- ZnInGaO<sub>4</sub> (R3m), assuming an ordered atomic arrangement: r2SCAN + 3- and 4-phonon and isotope scattering (remark: not checked against measurements; the real, disordered material conducts heat much less well) mean phonon scattering rate at 300 K (0.5 THz) 1.6 ns⁻¹, mean phonon scattering rate at 300 K (1 THz) 7.7 ns⁻¹, mean phonon scattering rate at 300 K (1.5 THz) 20 ns⁻¹, mean phonon scattering rate at 300 K (2 THz) 35 ns⁻¹, mean phonon scattering rate at 300 K (3 THz) 120 ns⁻¹, mean phonon scattering rate at 300 K (4 THz) 170 ns⁻¹
- the reaction Ti(NH)Br2* → TiBr2* + NH* on N/Ti-terminated TiN(100): rev-vdW-DF2 (remark: this method puts whole depositions too far uphill) reaction energy (each species adsorbed separately) 2.00 eV
- gaseous Ge(OMe)3, name: trimethoxogermanium: B2GP-PLYP-D3(BJ)//ωB97X-D3(BJ) (remark: not checked against measurements) vertical ionization energy 8.13 eV, adiabatic ionization energy 6.97 eV, vertical electron affinity 1.51 eV, adiabatic electron affinity 2.48 eV, anion vertical detachment energy 3.30 eV
- rupture of the Si–N linkage of Si(NHSiH<sub>3</sub>)<sub>2</sub>(NH<sub>2</sub>)–NHSiH<sub>3</sub> (a molecular model of silicon nitride) by HF and H<sub>3</sub>O⁺ acting together in water, 3 additional explicit water molecules, 1 M preassociated etchant, associative pathway: r2SCAN-D4/SMD//B3LYP-D4 (remark: this method missed its lab check; in ωB97M-V/SMD it lies below a neighboring minimum, so is no barrier from that side) Gibbs energy of the second transition state relative to the separated reactants (H transfer, 25 °C) -60.8 kJ/mol
- Rb–Mo pair (neutral atoms, isolated), lowest state found, impact parameter b = 0, vs. E<sub>cm</sub>: scalar-relativistic PBE0 (remark: not checked against measurements) distance of closest approach (at 1 eV) 2.411 Å, distance of closest approach (at 3 eV) 2.101 Å, distance of closest approach (at 10 eV) 1.749 Å, distance of closest approach (at 30 eV) 1.465 Å, distance of closest approach (at 100 eV) 1.164 Å, distance of closest approach (at 300 eV) 0.907 Å
- gaseous SbCl2Br⁺, doublet, cation of: bromodichloroantimony: ωB97X-D3(BJ) Hirshfeld charge on the Sb atom 0.72 e, Hirshfeld charge on each Cl atom 0.06 e, Hirshfeld charge on the Br atom 0.16 e, Hirshfeld spin population on the Sb atom 0.43, Hirshfeld spin population on each Cl atom 0.16, Hirshfeld spin population on the Br atom 0.24
- bare (001) surface of C54-TiSi<sub>2</sub>, Si atom (in SiH3; bonded to 3 H, and to 2 Si and 2 Ti of the surface) of reacted Si2H6 (split into 2 × SiH3 (on Si and Ti)), θ = 0.64 nm⁻²: PBEsol ΔSCF on r2SCAN+rVV10 geometries (remark: not checked against measurements; the thin slab distorts; the surface is metastable, as it has a lower form; other products may be lower) core-level Si 2p3/2 binding-energy shift (relative to Si bonded to 3 H and Si in gaseous Si2H6, after adding the adsorbate-free surface's work function) -2.56 eV
- *MoO(HCl)NCl<sub>3</sub> → *MoONCl<sub>3</sub> + *HCl on β-Mo<sub>2</sub>N(001) (Mo/N-terminated): RPBE//rev-vdW-DF2 (remark: only an estimate, as no saddle converged; the top lies below the separated reactants or products) activation barrier from the adsorbed reactant -0.03 eV